Relaxed structures from a DFT study of Sb on Ga's site in GaAs (F-43m)

They can include metastable forms and reference structures, such as a clean host or a free molecule. Learned potentials proposed many of the starting structures, and made any amorphous part.

A periodic cell (As128Ga127Sb, charge +2), relaxed in HSE06:
256
Lattice="-11.3671 11.3671 11.3671 11.3671 -11.3671 11.3671 11.3671 11.3671 -11.3671" pbc="T T T"
Ga 11.31 8.472 -8.473
Ga 8.473 11.31 -8.473
As 7.098 7.098 -7.099
As 12.796 7.095 -7.096
As 9.941 9.942 -7.077
As 7.095 12.796 -7.096
Ga 5.676 5.676 -5.677
Ga 11.358 5.675 -5.675
Ga 8.508 8.508 -5.662
Ga 5.674 11.359 -5.675
As 7.105 4.261 -4.262
As 12.787 4.261 -4.262
As 4.261 7.105 -4.262
As 9.945 7.1 -4.256
As 7.1 9.946 -4.256
As 4.261 12.788 -4.262
Ga 17.029 2.858 -2.858
Ga 2.858 17.029 -2.858
Ga 5.695 2.839 -2.839
Ga 11.364 2.841 -2.841
Ga 2.839 5.696 -2.839
Ga 8.523 5.679 -2.836
Ga 14.202 5.687 -2.843
Ga 5.679 8.524 -2.836
Ga 11.363 8.523 -2.834
Ga 2.841 11.365 -2.842
Ga 8.523 11.363 -2.834
Ga 5.687 14.202 -2.843
As 1.507 1.507 -1.507
As 7.114 1.422 -1.422
As 12.785 1.421 -1.421
As 18.443 1.425 -1.425
As 4.271 4.272 -1.429
As 9.947 4.262 -1.42
As 15.622 4.266 -1.421
As 1.421 7.114 -1.422
As 7.105 7.105 -1.421
As 12.786 7.104 -1.419
As 4.262 9.948 -1.42
As 9.945 9.946 -1.418
As 1.421 12.785 -1.422
As 7.104 12.787 -1.42
As 4.266 15.623 -1.421
As 1.425 18.443 -1.425
Sb -0.001 0 0
Ga 5.71 0 0
Ga 11.367 0 0
Ga 17.023 0 0
Ga 8.533 2.844 0.004
Ga 14.2 2.844 -0.004
Ga 0 5.711 0
Ga 5.692 5.692 0.008
Ga 11.366 5.683 0
Ga 2.843 8.533 0.003
Ga 8.525 8.526 0.002
Ga -0.001 11.367 0
Ga 5.683 11.367 0
Ga 2.843 14.201 -0.004
Ga 0 17.023 0
Ga 2.893 2.894 0.057
As 7.114 -1.422 1.422
As 12.785 -1.422 1.421
As 18.443 -1.425 1.425
As 4.29 1.425 1.426
As 9.949 1.421 1.421
As 15.619 1.422 1.422
As 1.425 4.291 1.425
As 7.111 4.267 1.421
As 12.786 4.262 1.42
As -1.423 7.115 1.422
As 4.266 7.111 1.421
As 9.947 7.105 1.419
As 1.421 9.949 1.421
As 7.104 9.947 1.419
As -1.422 12.785 1.421
As 4.262 12.786 1.42
As 1.421 15.619 1.422
As -1.426 18.443 1.425
As 1.507 -1.508 1.507
As -1.508 1.507 1.507
Ga 5.695 -2.839 2.839
Ga 11.364 -2.842 2.841
Ga 8.533 0.003 2.844
Ga 14.201 -0.004 2.844
Ga 11.369 2.841 2.841
Ga 17.038 2.839 2.839
Ga -2.839 5.696 2.839
Ga 8.531 5.687 2.843
Ga 14.21 5.679 2.835
Ga 0.003 8.533 2.844
Ga 5.687 8.532 2.843
Ga 11.37 8.523 2.834
Ga -2.842 11.365 2.841
Ga 2.841 11.369 2.841
Ga 8.523 11.37 2.834
Ga -0.004 14.201 2.844
Ga 5.679 14.21 2.835
Ga 2.838 17.038 2.839
Ga 17.028 -2.859 2.858
Ga 2.893 0.056 2.894
Ga 0.056 2.894 2.894
Ga 5.705 2.858 2.859
Ga 2.858 5.705 2.858
Ga -2.859 17.029 2.858
As 7.105 -4.262 4.262
As 12.787 -4.262 4.262
As 4.271 -1.429 4.271
As 9.947 -1.42 4.262
As 15.622 -1.421 4.267
As 1.425 1.425 4.291
As 7.111 1.421 4.267
As 12.786 1.42 4.262
As -1.43 4.272 4.271
As 4.268 4.269 4.268
As 9.946 4.261 4.262
As 15.628 4.262 4.261
As -4.262 7.105 4.262
As 1.421 7.112 4.267
As 7.105 7.105 4.262
As 12.788 7.1 4.256
As -1.421 9.948 4.262
As 4.261 9.946 4.262
As 9.945 9.945 4.253
As -4.262 12.788 4.262
As 1.419 12.786 4.262
As 7.1 12.788 4.256
As -1.422 15.622 4.267
As 4.261 15.628 4.262
Ga 5.676 -5.677 5.677
Ga 11.358 -5.675 5.675
Ga 2.839 -2.839 5.696
Ga 8.523 -2.836 5.679
Ga 14.202 -2.843 5.688
Ga 0 0 5.711
Ga 5.692 0.008 5.692
Ga 11.367 0 5.683
Ga -2.839 2.839 5.695
Ga 8.531 2.843 5.687
Ga 14.21 2.835 5.679
Ga 2.858 2.859 5.705
Ga -5.677 5.677 5.677
Ga 0.008 5.692 5.692
Ga 5.69 5.69 5.69
Ga 11.375 5.675 5.675
Ga -2.836 8.524 5.679
Ga 2.843 8.532 5.688
Ga 8.528 8.528 5.671
Ga -5.676 11.359 5.675
Ga -0.001 11.367 5.684
Ga 5.674 11.375 5.675
Ga -2.844 14.202 5.688
Ga 2.835 14.21 5.679
As 7.098 -7.099 7.099
As 12.796 -7.096 7.096
As 4.261 -4.262 7.105
As 9.945 -4.256 7.1
As 1.421 -1.422 7.114
As 7.105 -1.421 7.105
As 12.786 -1.419 7.104
As -1.423 1.422 7.114
As 4.266 1.421 7.111
As 9.947 1.419 7.104
As -4.262 4.262 7.105
As 1.421 4.267 7.111
As 7.105 4.262 7.105
As 12.788 4.255 7.1
As -7.099 7.099 7.099
As -1.421 7.106 7.105
As 4.261 7.105 7.106
As 9.937 7.095 7.096
As -4.256 9.946 7.101
As 1.419 9.947 7.105
As 7.095 9.938 7.096
As -7.096 12.796 7.096
As -1.42 12.787 7.105
As 4.255 12.788 7.101
Ga 11.31 -8.473 8.473
Ga 8.508 -5.662 8.509
Ga 5.679 -2.836 8.524
Ga 11.363 -2.834 8.523
Ga 2.843 0.003 8.533
Ga 8.525 0.002 8.526
Ga 0.003 2.844 8.533
Ga 5.687 2.843 8.531
Ga 11.37 2.834 8.523
Ga -2.836 5.679 8.524
Ga 2.843 5.688 8.532
Ga 8.528 5.671 8.528
Ga -5.662 8.508 8.509
Ga 0.002 8.526 8.526
Ga 5.671 8.528 8.528
Ga 11.423 8.473 8.473
Ga -8.473 11.31 8.473
Ga -2.835 11.363 8.523
Ga 2.834 11.37 8.523
Ga 8.473 11.423 8.473
As 9.941 -7.077 9.942
As 7.1 -4.256 9.946
As 4.262 -1.42 9.947
As 9.945 -1.418 9.946
As 1.421 1.421 9.949
As 7.104 1.419 9.947
As -1.42 4.262 9.948
As 4.261 4.261 9.946
As 9.945 4.252 9.945
As -4.256 7.1 9.946
As 1.419 7.105 9.947
As 7.095 7.095 9.938
As -7.077 9.942 9.942
As -1.419 9.946 9.946
As 4.252 9.945 9.945
As 9.859 9.86 9.86
Ga 8.472 -8.473 11.311
Ga -8.473 8.472 11.311
Ga 5.674 -5.675 11.359
Ga 2.841 -2.841 11.365
Ga 8.523 -2.834 11.363
Ga -0.001 0 11.367
Ga 5.683 0 11.367
Ga -2.842 2.841 11.365
Ga 2.841 2.841 11.369
Ga 8.523 2.834 11.371
Ga -5.675 5.674 11.359
Ga 0 5.683 11.367
Ga 5.674 5.675 11.376
Ga -2.834 8.523 11.364
Ga 2.834 8.523 11.371
Ga 8.473 8.473 11.424
As 7.095 -7.095 12.797
As 4.261 -4.262 12.787
As 1.421 -1.421 12.785
As 7.104 -1.419 12.787
As -1.422 1.421 12.785
As 4.262 1.42 12.786
As -4.262 4.261 12.788
As 1.419 4.262 12.786
As 7.1 4.255 12.788
As -7.096 7.095 12.797
As -1.42 7.104 12.787
As 4.255 7.1 12.788
Ga 5.687 -2.843 14.202
Ga 2.843 -0.004 14.201
Ga -0.004 2.844 14.201
Ga 5.679 2.835 14.21
Ga -2.844 5.687 14.202
Ga 2.835 5.679 14.21
As 4.266 -1.421 15.623
As 1.421 1.422 15.62
As -1.422 4.266 15.623
As 4.261 4.261 15.629
Ga 2.858 -2.858 17.029
Ga 0 0 17.023
Ga 2.838 2.839 17.039
Ga -2.859 2.858 17.029
As 1.425 -1.425 18.444
As -1.426 1.425 18.444

A periodic cell (As128Ga127Sb, charge +1, net moment 1 μB), relaxed in HSE06:
256
Lattice="-11.3671 11.3671 11.3671 11.3671 -11.3671 11.3671 11.3671 11.3671 -11.3671" pbc="T T T"
Ga 11.338 8.472 -8.472
Ga 8.472 11.339 -8.472
As 7.102 7.102 -7.102
As 12.795 7.081 -7.081
As 9.944 9.944 -7.089
As 7.081 12.795 -7.081
Ga 5.68 5.681 -5.68
Ga 11.363 5.667 -5.667
Ga 8.516 8.516 -5.671
Ga 5.667 11.363 -5.667
As 7.108 4.264 -4.264
As 12.788 4.254 -4.254
As 4.263 7.108 -4.264
As 9.946 7.102 -4.258
As 7.101 9.947 -4.258
As 4.254 12.788 -4.254
Ga 17.038 2.851 -2.85
Ga 2.85 17.038 -2.851
Ga 5.693 2.842 -2.842
Ga 11.365 2.837 -2.837
Ga 2.842 5.694 -2.842
Ga 8.526 5.683 -2.838
Ga 14.205 5.685 -2.841
Ga 5.682 8.526 -2.838
Ga 11.365 8.524 -2.838
Ga 2.836 11.366 -2.837
Ga 8.524 11.365 -2.838
Ga 5.684 14.205 -2.841
As 1.549 1.549 -1.551
As 7.11 1.422 -1.422
As 12.787 1.419 -1.419
As 18.456 1.423 -1.423
As 4.285 4.286 -1.428
As 9.947 4.262 -1.42
As 15.625 4.265 -1.42
As 1.422 7.11 -1.422
As 7.112 7.113 -1.421
As 12.787 7.105 -1.42
As 4.262 9.947 -1.42
As 9.948 9.948 -1.42
As 1.419 12.788 -1.419
As 7.105 12.787 -1.42
As 4.265 15.626 -1.42
As 1.423 18.456 -1.423
Sb 0 0.001 0.001
Ga 5.7 0 0
Ga 11.367 0 0
Ga 17.034 0 0
Ga 8.529 2.843 0.002
Ga 14.205 2.843 -0.002
Ga 2.894 2.894 0.028
Ga 0 5.7 0
Ga 5.7 5.7 0.004
Ga 11.367 5.684 0
Ga 2.843 8.529 0.002
Ga 8.53 8.53 0.002
Ga 0 11.367 0
Ga 5.683 11.367 0
Ga 2.843 14.205 -0.002
Ga 0 17.034 0
As 7.11 -1.422 1.422
As 12.787 -1.419 1.419
As 18.456 -1.423 1.423
As 4.277 1.423 1.423
As 9.946 1.419 1.419
As 15.624 1.422 1.422
As 1.423 4.278 1.423
As 7.108 4.265 1.421
As 12.787 4.262 1.42
As -1.422 7.11 1.422
As 4.265 7.108 1.421
As 9.947 7.105 1.42
As 1.419 9.947 1.419
As 7.105 9.947 1.42
As -1.419 12.788 1.419
As 4.262 12.787 1.42
As 1.422 15.624 1.422
As -1.423 18.456 1.423
As 1.549 -1.55 1.549
As -1.551 1.55 1.55
Ga 5.693 -2.842 2.842
Ga 11.365 -2.837 2.837
Ga 8.529 0.002 2.843
Ga 14.205 -0.002 2.843
Ga 11.368 2.837 2.837
Ga 17.04 2.842 2.843
Ga -2.843 5.694 2.843
Ga 8.529 5.684 2.841
Ga 14.208 5.683 2.838
Ga 0.002 8.529 2.843
Ga 5.684 8.529 2.841
Ga 11.369 8.524 2.838
Ga -2.837 11.366 2.837
Ga 2.837 11.369 2.837
Ga 8.524 11.369 2.838
Ga -0.002 14.205 2.843
Ga 5.682 14.208 2.838
Ga 2.842 17.041 2.842
Ga 17.038 -2.851 2.851
Ga 2.893 0.028 2.894
Ga 0.028 2.894 2.894
Ga 5.695 2.851 2.851
Ga 2.85 5.696 2.851
Ga -2.851 17.038 2.851
As 7.108 -4.264 4.264
As 12.788 -4.254 4.254
As 4.285 -1.428 4.286
As 9.947 -1.42 4.262
As 15.625 -1.42 4.266
As 1.423 1.423 4.278
As 7.108 1.421 4.265
As 12.787 1.42 4.262
As -1.428 4.286 4.286
As 4.265 4.265 4.265
As 9.946 4.255 4.255
As 15.626 4.264 4.264
As -4.264 7.108 4.264
As 1.42 7.108 4.265
As 7.103 7.103 4.26
As 12.787 7.102 4.259
As -1.42 9.947 4.262
As 4.254 9.946 4.255
As 9.945 9.945 4.257
As -4.254 12.788 4.254
As 1.42 12.787 4.262
As 7.102 12.788 4.259
As -1.421 15.626 4.265
As 4.264 15.626 4.264
Ga 5.68 -5.681 5.681
Ga 11.363 -5.667 5.667
Ga 2.842 -2.842 5.694
Ga 8.526 -2.838 5.683
Ga 14.205 -2.841 5.685
Ga 0 0 5.7
Ga 5.699 0.004 5.7
Ga 11.367 0 5.684
Ga -2.843 2.843 5.694
Ga 8.529 2.841 5.685
Ga 14.208 2.838 5.683
Ga 2.85 2.851 5.696
Ga -5.681 5.681 5.681
Ga 0.004 5.7 5.7
Ga 5.686 5.686 5.687
Ga 11.371 5.668 5.668
Ga -2.838 8.526 5.683
Ga 2.841 8.529 5.685
Ga 8.525 8.525 5.674
Ga -5.667 11.363 5.667
Ga 0 11.367 5.684
Ga 5.667 11.371 5.668
Ga -2.841 14.205 5.685
Ga 2.838 14.208 5.683
As 7.102 -7.102 7.102
As 12.795 -7.081 7.081
As 4.263 -4.264 7.108
As 9.946 -4.259 7.102
As 1.422 -1.422 7.11
As 7.112 -1.421 7.113
As 12.787 -1.42 7.105
As -1.422 1.422 7.11
As 4.265 1.421 7.108
As 9.947 1.42 7.105
As -4.264 4.264 7.108
As 1.42 4.265 7.109
As 7.103 4.259 7.104
As 12.787 4.259 7.102
As -7.102 7.102 7.102
As -1.422 7.113 7.113
As 4.259 7.103 7.104
As 9.939 7.082 7.082
As -4.259 9.947 7.102
As 1.42 9.947 7.105
As 7.082 9.939 7.082
As -7.081 12.795 7.081
As -1.42 12.787 7.105
As 4.258 12.788 7.102
Ga 11.338 -8.472 8.472
Ga 8.516 -5.671 8.517
Ga 5.682 -2.838 8.526
Ga 11.365 -2.838 8.524
Ga 2.843 0.002 8.529
Ga 8.53 0.001 8.53
Ga 0.002 2.843 8.529
Ga 5.684 2.841 8.529
Ga 11.369 2.838 8.524
Ga -2.838 5.683 8.526
Ga 2.841 5.685 8.529
Ga 8.525 5.674 8.525
Ga -5.671 8.516 8.516
Ga 0.001 8.53 8.53
Ga 5.674 8.525 8.525
Ga 11.396 8.473 8.473
Ga -8.473 11.339 8.472
Ga -2.838 11.365 8.524
Ga 2.838 11.369 8.524
Ga 8.473 11.396 8.474
As 9.819 9.819 9.82
As 9.944 -7.089 9.944
As 7.101 -4.259 9.947
As 4.262 -1.42 9.947
As 9.948 -1.42 9.948
As 1.419 1.419 9.947
As 7.105 1.42 9.947
As -1.42 4.262 9.947
As 4.254 4.255 9.946
As 9.945 4.257 9.945
As -4.259 7.102 9.947
As 1.42 7.105 9.947
As 7.082 7.082 9.939
As -7.089 9.944 9.944
As -1.421 9.948 9.948
As 4.257 9.945 9.945
Ga 8.472 -8.472 11.339
Ga -8.473 8.472 11.338
Ga 5.667 -5.667 11.363
Ga 2.836 -2.837 11.366
Ga 8.524 -2.838 11.365
Ga 0 0 11.367
Ga 5.683 0 11.367
Ga -2.837 2.837 11.366
Ga 2.837 2.837 11.369
Ga 8.524 2.838 11.369
Ga -5.667 5.667 11.363
Ga 0 5.684 11.367
Ga 5.667 5.668 11.371
Ga -2.838 8.524 11.365
Ga 2.838 8.524 11.369
Ga 8.473 8.473 11.397
As 7.081 -7.081 12.795
As 4.254 -4.254 12.789
As 1.418 -1.419 12.788
As 7.105 -1.42 12.787
As -1.419 1.419 12.788
As 4.262 1.42 12.787
As -4.254 4.254 12.788
As 1.42 4.262 12.787
As 7.102 4.259 12.788
As -7.082 7.081 12.795
As -1.42 7.105 12.787
As 4.258 7.102 12.788
Ga 5.684 -2.841 14.205
Ga 2.843 -0.002 14.205
Ga -0.002 2.843 14.205
Ga 5.682 2.838 14.208
Ga -2.841 5.685 14.205
Ga 2.838 5.683 14.208
As 4.265 -1.42 15.626
As 1.422 1.422 15.624
As -1.421 4.265 15.626
As 4.264 4.264 15.626
Ga 2.85 -2.851 17.038
Ga 0 0 17.034
Ga 2.842 2.842 17.041
Ga -2.851 2.851 17.038
As 1.423 -1.423 18.456
As -1.423 1.423 18.456

A periodic cell (As128Ga127Sb), relaxed in HSE06:
256
Lattice="-11.3671 11.3671 11.3671 11.3671 -11.3671 11.3671 11.3671 11.3671 -11.3671" pbc="T T T"
Ga 11.363 8.473 -8.472
Ga 8.473 11.363 -8.473
As 7.105 7.105 -7.104
As 12.793 7.069 -7.069
As 9.946 9.946 -7.099
As 7.069 12.793 -7.069
Ga 5.684 5.684 -5.684
Ga 11.367 5.66 -5.659
Ga 8.523 8.523 -5.679
Ga 5.66 11.367 -5.66
As 7.11 4.265 -4.265
As 4.265 7.11 -4.265
As 9.947 7.103 -4.261
As 7.103 9.947 -4.261
As 12.789 4.248 -4.247
As 4.248 12.789 -4.247
Ga 5.69 2.845 -2.845
Ga 11.366 2.833 -2.832
Ga 17.046 2.844 -2.844
Ga 2.845 5.69 -2.845
Ga 8.528 5.685 -2.84
Ga 14.207 5.682 -2.839
Ga 5.685 8.528 -2.84
Ga 11.367 8.524 -2.841
Ga 2.832 11.367 -2.832
Ga 8.524 11.367 -2.841
Ga 5.682 14.207 -2.839
Ga 2.844 17.046 -2.844
As 1.581 1.581 -1.581
As 7.106 1.423 -1.422
As 12.79 1.416 -1.416
As 18.466 1.421 -1.421
As 4.298 4.298 -1.426
As 9.946 4.262 -1.419
As 15.628 4.265 -1.42
As 1.422 7.106 -1.422
As 7.12 7.12 -1.421
As 12.787 7.105 -1.42
As 4.262 9.947 -1.419
As 9.951 9.951 -1.422
As 1.416 12.79 -1.416
As 7.105 12.787 -1.42
As 4.265 15.628 -1.42
As 1.421 18.467 -1.421
Sb -0.001 0 0.001
Ga 5.69 0 0
Ga 11.367 0 0
Ga 17.044 0 0
Ga 8.526 2.843 0.001
Ga 14.209 2.843 0
Ga 2.894 2.894 0.005
Ga 0 5.691 0
Ga 5.707 5.708 0
Ga 11.367 5.684 0
Ga 2.843 8.526 0.001
Ga 8.535 8.535 0.001
Ga 0 11.367 0
Ga 5.684 11.367 0
Ga 2.843 14.209 0
Ga 0 17.044 0
As 7.106 -1.422 1.423
As 12.79 -1.416 1.417
As 18.466 -1.421 1.422
As 4.268 1.421 1.422
As 9.944 1.417 1.417
As 15.628 1.422 1.423
As 1.421 4.268 1.422
As 7.106 4.265 1.42
As 12.788 4.262 1.42
As -1.422 7.106 1.423
As 4.265 7.106 1.42
As 9.947 7.105 1.421
As 1.416 9.945 1.417
As 7.105 9.947 1.421
As -1.416 12.79 1.417
As 4.262 12.788 1.42
As 1.422 15.628 1.423
As -1.421 18.467 1.422
As 1.582 -1.582 1.582
As -1.583 1.582 1.582
Ga 5.69 -2.845 2.845
Ga 11.366 -2.832 2.833
Ga 17.046 -2.844 2.844
Ga 8.526 0.001 2.843
Ga 14.209 0 2.843
Ga 5.688 2.844 2.845
Ga 11.368 2.833 2.833
Ga 17.044 2.845 2.845
Ga -2.845 5.69 2.845
Ga 2.844 5.688 2.845
Ga 8.527 5.682 2.84
Ga 14.207 5.685 2.841
Ga 0 8.526 2.843
Ga 5.682 8.527 2.84
Ga 11.367 8.525 2.842
Ga -2.832 11.367 2.833
Ga 2.833 11.368 2.833
Ga 8.524 11.367 2.842
Ga 0 14.209 2.843
Ga 5.685 14.207 2.841
Ga -2.844 17.046 2.844
Ga 2.845 17.044 2.845
Ga 2.894 0.004 2.894
Ga 0.004 2.894 2.894
As 12.789 -4.247 4.248
As 9.946 4.248 4.248
As 4.248 9.946 4.248
As -4.247 12.789 4.248
As 7.11 -4.265 4.265
As 4.298 -1.426 4.298
As 9.946 -1.42 4.262
As 15.628 -1.42 4.265
As 1.421 1.421 4.268
As 7.106 1.42 4.265
As 12.788 1.42 4.262
As -1.426 4.298 4.298
As 4.262 4.263 4.263
As 15.625 4.265 4.265
As -4.265 7.11 4.265
As 1.42 7.106 4.265
As 7.102 7.102 4.258
As 12.787 7.103 4.261
As -1.42 9.946 4.262
As 9.945 9.945 4.262
As 1.42 12.788 4.262
As 7.103 12.787 4.261
As -1.42 15.628 4.265
As 4.265 15.625 4.266
Ga 5.684 -5.684 5.684
Ga 11.367 -5.659 5.66
Ga 2.845 -2.845 5.691
Ga 8.528 -2.84 5.686
Ga 14.207 -2.839 5.682
Ga 0 0 5.691
Ga 5.707 0 5.708
Ga 11.367 0 5.684
Ga -2.845 2.845 5.69
Ga 2.844 2.844 5.688
Ga 8.527 2.84 5.682
Ga 14.207 2.84 5.685
Ga -5.684 5.684 5.684
Ga 0 5.707 5.707
Ga 5.683 5.683 5.684
Ga 11.367 5.66 5.661
Ga -2.84 8.528 5.686
Ga 2.84 8.527 5.682
Ga 8.522 8.522 5.677
Ga -5.66 11.367 5.66
Ga 0 11.367 5.684
Ga 5.66 11.367 5.661
Ga -2.839 14.208 5.682
Ga 2.84 14.207 5.686
As 7.105 -7.105 7.105
As 12.793 -7.069 7.069
As 4.265 -4.265 7.11
As 9.947 -4.261 7.103
As 1.422 -1.422 7.106
As 7.12 -1.421 7.12
As 12.787 -1.421 7.105
As -1.422 1.422 7.106
As 4.265 1.42 7.106
As 9.947 1.421 7.106
As -4.265 4.265 7.11
As 1.42 4.265 7.107
As 7.102 4.258 7.102
As 12.787 4.261 7.103
As -7.105 7.105 7.105
As -1.421 7.12 7.12
As 4.258 7.102 7.102
As 9.941 7.07 7.07
As -4.261 9.947 7.103
As 1.421 9.947 7.105
As 7.07 9.942 7.07
As -7.069 12.793 7.069
As -1.421 12.787 7.105
As 4.261 12.787 7.103
Ga 11.363 -8.473 8.473
Ga 8.523 -5.679 8.523
Ga 5.685 -2.84 8.528
Ga 11.367 -2.841 8.525
Ga 2.843 0.001 8.526
Ga 8.535 0.001 8.535
Ga 0 2.843 8.526
Ga 5.682 2.84 8.527
Ga 11.367 2.842 8.525
Ga -2.84 5.685 8.528
Ga 2.84 5.682 8.527
Ga 8.522 5.677 8.523
Ga -5.679 8.523 8.523
Ga 0.001 8.535 8.535
Ga 5.677 8.522 8.523
Ga 11.372 8.473 8.474
Ga -8.473 11.363 8.473
Ga -2.841 11.367 8.525
Ga 2.842 11.368 8.525
Ga 8.473 11.373 8.474
As 9.785 9.786 9.786
As 9.946 -7.099 9.946
As 7.103 -4.261 9.947
As 4.262 -1.42 9.947
As 1.416 1.417 9.945
As 7.105 1.421 9.948
As 4.248 4.248 9.946
As -1.42 4.262 9.947
As 9.945 4.261 9.945
As -4.261 7.103 9.947
As 1.421 7.105 9.948
As 7.07 7.07 9.942
As -7.099 9.946 9.946
As 4.261 9.945 9.945
As 9.951 -1.423 9.951
As -1.423 9.951 9.951
Ga 8.473 -8.473 11.363
Ga 5.66 -5.66 11.368
Ga 2.832 -2.832 11.367
Ga 8.524 -2.841 11.367
Ga 0 0 11.367
Ga 5.684 0 11.367
Ga -2.832 2.833 11.367
Ga 2.833 2.833 11.368
Ga 8.524 2.842 11.368
Ga -5.66 5.66 11.368
Ga 0 5.684 11.367
Ga 5.66 5.66 11.368
Ga -8.473 8.473 11.363
Ga -2.841 8.525 11.367
Ga 2.842 8.524 11.368
Ga 8.473 8.473 11.373
As 7.069 -7.069 12.793
As 4.247 -4.247 12.789
As 1.416 -1.416 12.79
As 7.105 -1.421 12.787
As -1.416 1.416 12.79
As 4.262 1.42 12.788
As -4.247 4.248 12.789
As 1.42 4.262 12.788
As 7.103 4.261 12.788
As -7.069 7.069 12.793
As -1.421 7.105 12.787
As 4.261 7.103 12.788
Ga 5.682 -2.839 14.208
Ga 2.843 0 14.209
Ga 0 2.843 14.209
Ga 5.685 2.84 14.207
Ga -2.839 5.682 14.208
Ga 2.84 5.685 14.207
As 4.265 -1.42 15.628
As 1.422 1.422 15.628
As -1.42 4.265 15.628
As 4.265 4.265 15.625
Ga 2.844 -2.844 17.047
Ga 0 0 17.044
Ga -2.844 2.844 17.047
Ga 2.845 2.845 17.044
As 1.421 -1.421 18.467
As -1.421 1.421 18.467
